DFT results

| crystal | space group | case | method | result |
|---|---|---|---|---|
| CsRbPdIBr5 | Imm2 | +3% shear strain between [010] and [100] | PBEsol | E_strain 0.614 meV/atom; τ 0.199 GPa |
| ordered Ga₀.₅Al₀.₅P | P-4m2 | -0.75% uniaxial strain along [100] | PBE+D3(BJ) | E_strain 0.465 meV/atom; uniaxial stress (tension positive) -0.987 GPa |
| RbBr | Pm-3m | +2% biaxial strain in the (001) plane | PET-OMat-S+D3(BJ) (machine-learned potential) | E_strain 3.384 meV/atom; average in-plane stress (σxx + σyy)/2 (tensile > 0) 0.755 GPa |
| Cd₄Hg₂SeTe₅ | P3m1 | -1.2% biaxial strain in the (0001) plane | Stillinger-Weber (force field) | E_strain 2.430 meV/atom; average in-plane stress (σxx + σyy)/2 (tensile > 0) -0.962 GPa |
| YScN₂ | P3m1 | -1% biaxial strain in the (0001) plane | PBEsol | E_strain 3.554 meV/atom; average in-plane stress (σxx + σyy)/2 (tensile > 0) -4.349 GPa |
| PtSe₂ | - | nanosheet, +1.5% biaxial strain in its plane | PBEsol+SOC | E_strain 5.124 meV/atom; mean in-plane 2D stress (positive = tensile) 1.372 N/m |
| c-BN | - | +2% biaxial strain in the (001) plane | PBE | E_strain 12.27 meV/atom; average in-plane stress (σxx + σyy)/2 (tensile > 0) 16.33 GPa |
| Sr₂CaTi₃O₉ | Cmmm | +2% uniaxial strain along [010], other dimensions held | LDA | E_strain 4.549 meV/atom; uniaxial stress (tension positive) 6.788 GPa |
| eta2-AlCu | C2/m | +1% biaxial strain in the (001) plane | PET-OMAD-S (machine-learned potential) | E_strain 1.738 meV/atom; average in-plane stress (σxx + σyy)/2 (tensile > 0) 2.020 GPa |
| WMo₃S₆Se₂ | Cm | +4.5% biaxial strain in the (100) plane | PET-OMAD-S+D3(BJ) (machine-learned potential) | E_strain 55.54 meV/atom; average in-plane stress (σxx + σyy)/2 (tensile > 0) 10.98 GPa |
| PtNi₃AuZn₃ | P-4m2 | +1.6% biaxial strain in the (100) plane, other dimensions held | PBE | E_strain 6.635 meV/atom; average in-plane stress (σxx + σyy)/2 (tensile > 0) 4.934 GPa |
| Cd₂ZnTe₃ | P3m1 | -3.6% biaxial strain in the (0001) plane | PET-OMat-S (machine-learned potential) | E_strain 20.31 meV/atom; average in-plane stress (σxx + σyy)/2 (tensile > 0) -2.744 GPa |